Calculations on monoclinic ordered AuGaTe1.5Se0.5 (No. 5) with vdW-DF3-opt2 yield a volume per atom of 29.0 Å3/atom. Calculations on tetragonal Mg2YCo2 (No. 139) with HISS (remark: doubtful: it relaxed to a cell whose proportions differ from the given one's by over 8%) yield a volume per atom of 20.5 Å3/atom. With LDA, we obtain for orthorhombic ordered Zn0.4Cd0.6S0.4Te0.6 (No. 44) a volume per atom of 26.8 Å3/atom. Calculations on orthorhombic ordered GaP0.2As0.8 (No. 44) with GFN1-xTB (tight binding) yield a volume per atom of 23.7 Å3/atom.